Simulation summary

With ωB97M-V//r2SCAN+rVV10, we obtain for NF3 adsorbed on H-terminated Si(100)-(2×1) with one H per dimer atom (coverage 0.85 × 10¹⁴ cm⁻², molecular state) (remark: not checked against measurements; at best metastable, as a reacted form is lower in r2SCAN+rVV10) an adsorption energy (negative if bound) of -0.17 eV.
With PBE0-D3(BJ)/SMD//B3LYP-D4 with no outer waters, we obtain for the aqueous equilibrium [Ga(H2O)6]³⁺ + C2H4NO2⁻ ⇌ [Ga(C2H4NO2)(H2O)4]²⁺ + 2 H2O (ligand, in any protonation state: acetohydroxamate) (remark: the same calculation in ωB97M-V/SMD missed its lab check; the method's mean absolute error on like measurements is 8.8 log units) a decadic logarithm of the complexation constant at 25 °C of 26.7.
With transition-state theory on ωB97M-V//r2SCAN+rVV10 with a CCSD(T) cluster correction, we obtain for the reaction H2O(g) → OH* + H* (dissociative adsorption) at the two atoms of one dimer (bare Ge and bare Ge) on 2×1-reconstructed Si(001), otherwise H-terminated (2.36 nm² surface cell) (remark: r2SCAN+rVV10 missed its lab check on barriers) a lg(r/s⁻¹) per free surface site, gas → TS, 1 Torr, 400 °C of 0.8, a lg(r/s⁻¹) per free surface site, gas → TS, 1 Torr, 600 °C of 1.2, a lg(r/s⁻¹) per free surface site, gas → TS, 1 Torr, 800 °C of 1.5, a lg(r/s⁻¹) per free surface site, gas → TS, 1 Torr, 1000 °C of 1.7, a log10(k/s⁻¹) from the adsorbed state at 400 °C of 7.0 and a log10(k/s⁻¹) from the adsorbed state at 600 °C of 8.1.
Calculations on Pca2_1 Hf0.5Zr0.5O2:(Ga,Sc) with 6.25% Ga and 6.25% Sc on the cation sublattice and 3.12% charge-compensating V_O on the O sublattice (stress-free, one Hf14Zr14Ga2Sc2O62 SQS, homogeneous ferroelectric reversal, oxygen shifting across the cation planes via the Pbcm phase) with r2SCAN+rVV10 (remark: a more distorted form of the stress-free polar phase is lower; includes an atom's hop to another site) yield an average relative displacement of anions and cations on polarization reversal of 0.785 Å and a path-averaged effective charge of an anion of -2.02 e.